A F–vacancy defect pair (FC–VC) in 4H-SiC (most stable geometry for each charge state) was studied in r2SCAN meta-GGA (remark: not checked against measurements), where its minimum principal component of the elastic dipole tensor for q = 0 (positive = expansive) equals -13.5 eV, its intermediate eigenvalue of the elastic dipole tensor in charge state 0 (positive for lattice expansion) equals 12.8 eV and its elastic dipole tensor, max. principal value (q = 0, > 0 for expansion) equals 19.1 eV.
Within r2SCAN meta-GGA, a Li–vacancy defect pair (LiAl–VN) in w-AlN (most stable geometry for each charge state) (remark: not checked against measurements) is found to have a lowest of the three principal elastic dipole components, charge +1, Fermi level pinned to the VBM (positive = lattice dilation) of 8.2 eV, a middle eigenvalue of the elastic dipole tensor, charge state +1, E_F at the valence band maximum (positive for lattice expansion) of 10.2 eV and a largest eigenvalue of the defect force-dipole tensor at charge +1, with the Fermi level at the valence band edge (positive when the defect expands the lattice) of 13.3 eV.
In on the Zn site (InZn) in InGaZnO4 in P2/m, monoclinic (ordered cation sublattice, most stable configuration taken separately for each charge state) was studied in HSE06 hybrid DFT (remark: not checked against measurements), where its lowest of the three principal elastic dipole components, charge +1, Fermi level pinned to the VBM (positive = lattice dilation) equals 5.5 eV, its middle eigenvalue of the elastic dipole tensor, charge state +1, E_F at the valence band maximum (positive for lattice expansion) equals 7.8 eV and its largest eigenvalue of the defect force-dipole tensor at charge +1, with the Fermi level at the valence band edge (positive when the defect expands the lattice) equals 11.8 eV.
Within DD-r2SCAN, C on the O site (CO) in ferroelectric orthorhombic HfO2 (most stable geometry for each charge state) (remark: the supercell may bias an open shell's anisotropy; not checked against measurements) is found to have a lowest of the three principal elastic dipole components, charge +1, Fermi level pinned to the VBM (positive = lattice dilation) of -9.5 eV, a middle eigenvalue of the elastic dipole tensor, charge state +1, E_F at the valence band maximum (positive for lattice expansion) of 8.8 eV and a largest eigenvalue of the defect force-dipole tensor at charge +1, with the Fermi level at the valence band edge (positive when the defect expands the lattice) of 17.0 eV.
Ga on the Si site (GaSi) in alpha-quartz SiO2 (most stable geometry for each charge state) was studied in HSE06 hybrid DFT (remark: the supercell may bias an open shell's anisotropy; not checked against measurements), where its lowest of the three principal elastic dipole components, charge +1, Fermi level pinned to the VBM (positive = lattice dilation) equals -1.9 eV, its middle eigenvalue of the elastic dipole tensor, charge state +1, E_F at the valence band maximum (positive for lattice expansion) equals 2.1 eV and its largest eigenvalue of the defect force-dipole tensor at charge +1, with the Fermi level at the valence band edge (positive when the defect expands the lattice) equals 4.1 eV.
Within r2SCAN meta-GGA, an As–C defect pair (AsSi–CSi) in Si-I (most stable geometry for each charge state) (remark: the pair may not be bound) is found to have a minimum principal component of the elastic dipole tensor for q = 0 (positive = expansive) of -14.7 eV, an intermediate eigenvalue of the elastic dipole tensor in charge state 0 (positive for lattice expansion) of -14.7 eV and an elastic dipole tensor, max. principal value (q = 0, > 0 for expansion) of 0.9 eV.
A Cl–vacancy defect pair (ClO–VO) in alpha-Al2O3 (at the lowest point of the migration energy curve) was studied in DD-r2SCAN (remark: a rival form or path lies close; not checked against measurements), where its lowest of the three principal elastic dipole components, charge +1, Fermi level pinned to the VBM (positive = lattice dilation) equals 8.7 eV, its middle eigenvalue of the elastic dipole tensor, charge state +1, E_F at the valence band maximum (positive for lattice expansion) equals 12.8 eV and its largest eigenvalue of the defect force-dipole tensor at charge +1, with the Fermi level at the valence band edge (positive when the defect expands the lattice) equals 27.4 eV.
Zn on Ga's site in beta-Ga2O3 in C2/m (in its lowest form at each charge) was studied in r2SCAN meta-GGA (remark: the supercell may bias an open shell's anisotropy; not checked against measurements), where its lowest of the three principal elastic dipole components, charge +1, Fermi level pinned to the VBM (positive = lattice dilation) equals -0.1 eV, its middle eigenvalue of the elastic dipole tensor, charge state +1, E_F at the valence band maximum (positive for lattice expansion) equals 5.1 eV and its largest eigenvalue of the defect force-dipole tensor at charge +1, with the Fermi level at the valence band edge (positive when the defect expands the lattice) equals 8.3 eV.
Within RPBE, C in an interstitial position (C_i) in bcc Ta (at the lowest point of the migration energy curve) (remark: the same calculation in PBEsol missed its lab check) is found to have a lowest eigenvalue of the elastic dipole tensor (positive for lattice expansion) of 6.5 eV, a median of the three elastic dipole tensor eigenvalues (positive when the crystal tends to expand) of 6.5 eV and a highest principal component of the elastic dipole tensor, P_max (positive for expansion of the host) of 15.0 eV.
Within r2SCAN meta-GGA, Na in an interstitial position (Na_i) in rhombohedral LaAlO3 (at the lowest point of the migration energy curve) (remark: rough, as the host's stress is far from linear; not checked against measurements) is found to have a lowest of the three principal elastic dipole components, charge +1, Fermi level pinned to the VBM (positive = lattice dilation) of 13.7 eV, a middle eigenvalue of the elastic dipole tensor, charge state +1, E_F at the valence band maximum (positive for lattice expansion) of 16.7 eV and a largest eigenvalue of the defect force-dipole tensor at charge +1, with the Fermi level at the valence band edge (positive when the defect expands the lattice) of 29.0 eV.
Within r2SCAN meta-GGA, S on the N site (SN) in beta-Si3N4 (most stable geometry for each charge state) (remark: not checked against measurements) is found to have a lowest of the three principal elastic dipole components, charge -3, Fermi level pinned to the VBM (positive = lattice dilation) of -8.8 eV, a middle eigenvalue of the elastic dipole tensor, charge state -3, E_F at the valence band maximum (positive for lattice expansion) of 0.8 eV and a largest eigenvalue of the defect force-dipole tensor at charge -3, with the Fermi level at the valence band edge (positive when the defect expands the lattice) of 24.0 eV.
Within r2SCAN meta-GGA, Ag on the Ga site (AgGa) in wurtzite GaN (most stable geometry for each charge state) (remark: not checked against measurements) is found to have a minimum principal component of the elastic dipole tensor for q = 0 (positive = expansive) of 6.4 eV, an intermediate eigenvalue of the elastic dipole tensor in charge state 0 (positive for lattice expansion) of 6.9 eV and an elastic dipole tensor, max. principal value (q = 0, > 0 for expansion) of 13.2 eV.